DFT results

Calculations on S substituting for Br in a sheet of CdMn2Br6 (1 in 24) with r²SCAN yield a lattice parameter a of 6.738 angstrom, an out-of-plane distance between the outermost atoms of 3.256 angstrom, an average bond length at the dopant site (3 nearest neighbors) of 2.431 angstrom and a change in the in-plane area per atom of -1.236 %.

Calculations on the point defect Ga_i⁰ in Ga4Ru4Ba3 in I-42m (relative to the pure elements, supercell of 33 atoms) with MACE-MPA-0 (machine-learned potential) yield a ΔEf of 0.62 eV.

With DSH, we obtain for the point defect B_S⁰ (site 2 of 4) in CaB2S4 in Cc (supercell of 42 atoms) a calculated largest gap near EF of 2.357 eV, a calculated highest occupied to lowest unoccupied eigenvalue gap of 2.357 eV and a cell spin magnetic moment of 1 μB.

Calculations on a neutral Ar interstitial in BaPtAs2O8 in C2/m (36-atom cell) with optB88-vdW yield a calculated largest gap near EF of 1.598 eV and a calculated highest occupied to lowest unoccupied eigenvalue gap of 1.598 eV.

Calculations on a (100)-oriented orthorhombic tungsten diphosphide surface (7.9-Å-thick slab) with PET-OMAD-S (machine-learned potential) yield a surface energy of 2.47 J/m2.

Calculations on the point defect V_Te⁰ (site 3 of 3) in Cd3MgSeTe3 in R3m (supercell of 32 atoms) with HSE yield a calculated largest gap near EF of 1.317 eV and a calculated highest occupied to lowest unoccupied eigenvalue gap of 1.317 eV.

Calculations on the (010) surface of Pt5Sn in Cmmm (11.9 Å film) with TM (remark: doubtful: it includes the strain energy of another functional's geometry) yield a surface energy of 2.27 J/m2.

With GGA-PBEsol, we obtain for a (11-20)-oriented BiAuSr surface in P-6m2 (9.5-Å-thick slab) a surface energy of 0.66 J/m2.

Calculations on the point defect Zr_La in CuNiLa2Ge2 in P-6m2 (sublattice concentration 1/8) with r2SCAN+SOC yield a mean density of states in a window of roughly ±0.4 eV centred on EF of 0.613 states/eV per atom.

Calculations on a (110)-oriented Ni3Ir surface in P4/mmm (11.0-Å-thick slab) with GGA-PBEsol yield a mean density of states in a window of roughly ±0.2 eV centred on EF of 1.703 states/eV per atom, a spin polarization near EF of -17.88 % and a maximum local spin moment of 0.517 μB.

Calculations on a neutral Pd-on-W antisite in WPd6Zn in P4/mmm (32-atom cell) with MS1 yield a mean density of states in a window of roughly ±0.4 eV centred on EF of 0.651 states/eV per atom.

Calculations on TaNaBr6 in C2/m with HISS+SOC yield a calculated Eg^dir of 3.339 eV.

With DFT-LDA, we obtain for N substituting for C in V3AlC2 in P63/mmc (1 in 16) a mean density of states in a window of roughly ±0.4 eV centred on EF of 0.532 states/eV per atom.

With r2SCAN+rVV10, we obtain for the point defect Ni_Cd in alpha-cadmium diphosphide (sublattice concentration 1/8) a ΔE_sub of 0.93 eV.

With r²SCAN, we obtain for BiSc4TeS2 in Pmmm (remark: doubtful: the cell and its end members may not have kept one structure) a ΔE_mix vs. Pmmm Sc4BiS3 and Pmmm Sc4BiTe3 of 117.3 meV atom⁻¹.

Calculations on Ti12Zr6O in R-3m with MACE-MPA-0 (machine-learned potential) yield a c44 of 32.66 GPa, a Voigt-Reuss-Hill Poisson ratio ν_VRH of 0.380, a polycrystalline longitudinal sound velocity of 5.324 km/s, a speed of sound (shear waves, polycrystal) of 2.342 km/s and a Debye temperature from elastic constants of 297.8 K.

With HISS, we obtain for a (110)-oriented RuTl2Cl2Br4 surface in C2/m (11.3-Å-thick slab) an EA of 5.32 eV.

With r2SCAN0, we obtain for SnSrTeO6 in P312 a calculated largest gap near EF of 6.008 eV and a calculated highest occupied to lowest unoccupied eigenvalue gap of 6.008 eV.

With PET-OMat-S (machine-learned potential), we obtain for Co2CaB2N in I4/mmm a c44 of 78.92 GPa, a Voigt-Reuss-Hill Poisson ratio ν_VRH of 0.297, a polycrystalline longitudinal sound velocity of 7.488 km/s, a speed of sound (shear waves, polycrystal) of 4.020 km/s and a Debye temperature from elastic constants of 611.1 K.

With HSE, we obtain for a substitutional vanadium impurity at the Zr site in a sheet of zirconium disulfide (ZrS2) (doped with 11.1% vanadium) (remark: doubtful) an ionization energy of 6.91 eV.

Calculations on Nb8Ir in Fmmm with PET-OMAD-S (machine-learned potential) yield a compression modulus of 172 GPa.

Calculations on the point defect Sn_Sb in chromium antimony triselenide (CrSbSe3) in Pnma (sublattice concentration 1/8) with rMS-RPBEl (remark: doubtful: it includes the strain energy of another functional's geometry) yield a ΔE_sub of 0.04 eV.

With rVV10, we obtain for the point defect Fe_Mo in SnReMo2S8 in Imm2 (sublattice concentration 1/4) a mean density of states in a window of roughly ±0.4 eV centred on EF of 0.320 states/eV per atom.

With WC, we obtain for a (010)-oriented TaCaBa2O6 surface in C2/m (8.9-Å-thick slab) (remark: doubtful) a vacuum work function of 5.45 eV.